compound	symmetry	system	method	result
wurtzite-kesterite Ag2ZnSiS4	-	-	r2SCAN meta-GGA	lattice thermal conductivity in its best direction at 300 K by the Boltzmann equation in r2SCAN 0.65 W/(m K)
SrTh3Bi4	Cmmm	-	r2SCAN+rVV10	shear modulus 33 GPa; Young's modulus 83 GPa
α-AlF3	R-3c	(01-12) surface	r2SCAN meta-GGA	surface energy 1.06 J/m²
Zr3Ti2Ge3	P63/mcm	-	r2SCAN+rVV10, from the optical spectrum	plasma energy of the free electrons 2.56 eV
Hf2NbC3	Immm	(001) surface	r2SCAN meta-GGA	surface energy 1.69 J/m²
KAu3Cd2	Cmcm	(311) surface	r2SCAN meta-GGA	work function 3.79 eV
SnTe3	P21/m	-	r2SCAN+rVV10	density 6.21 g/cm³; energy above competing phases 68 meV/atom; cohesive energy 2.82 eV/atom; states at Fermi level 0.12 per eV per atom
ScIn3S6	R3	-	strained cells' levels (r2SCAN, without spin-orbit coupling)	electrons' deformation potential 2.4 eV
Pd5CuIn2	P4/mmm	(001) surface	r2SCAN meta-GGA	surface energy 1.48 J/m²
LiCa3Sb	Cmcm	-	r2SCAN meta-GGA	lowest plasma frequency of any direction 2.15 eV; highest plasma frequency of any direction 2.79 eV; plasma frequency along a 2.79 eV; plasma frequency along b 2.15 eV; plasma frequency along c 2.76 eV; root-mean-square Fermi velocity 3.60 10⁵ m/s
CaNi2F6	P-31m	(2-1-12) surface	r2SCAN+U	surface energy 0.71 J/m²
BaCu2SnS4	P3121	-	r2SCAN's bands fitted to HSE06's (with spin-orbit coupling)	band gap of the bands used, in HSE06 with spin-orbit coupling 1.64 eV
CdInSbTe	Pmn21	temperature: 600, bands: hse06, carriers: electrons, doping: 19	AMSET without the carriers' screening of phonons (r2SCAN's bands fitted to HSE06's, with spin-orbit coupling)	share of polar phonons in the pure crystal's scattering of electrons at 600 K 94 %; rate at which polar phonons scatter electrons in the pure crystal at 600 K 24.7 per ps; conductivity with 10¹⁹ electrons per cm³ at 600 K by AMSET 728 S/cm; Seebeck coefficient with 10¹⁹ electrons per cm³ at 600 K by AMSET -85 μV/K
chalcopyrite BeSnAs2	-	-	Boltzmann equation in r2SCAN	share of the lattice thermal conductivity that is tunnelling between modes at 300 K by the Boltzmann equation in r2SCAN 0.39 %; ratio of the best direction's lattice thermal conductivity to the worst's at 300 K by the Boltzmann equation in r2SCAN 1.11; lattice thermal conductivity in its worst direction at 300 K by the Boltzmann equation in r2SCAN 23.97 W/(m K); mean width of the phonons, as a share of their frequency, at 300 K by the Boltzmann equation in r2SCAN 0.28 %; mean lattice thermal conductivity at 300 K by the Boltzmann equation in r2SCAN 25.73 W/(m K)
Cr5Se6S2	P-3m1	-	r2SCAN, from the optical spectrum	plasma energy of the free electrons 1.62 eV
Zr5Bi	C2/m	-	r2SCAN meta-GGA	net moment 0.00 μB per atom